DFT results

According to EAM (force field), TaAlCoCu3 (R3m) (remark: doubtful: the cell and its end members may not have kept one structure) has an energy of mixing from TaAlCo4 and TaAlCu4 in the F-43m structure of 6.645 meV/atom.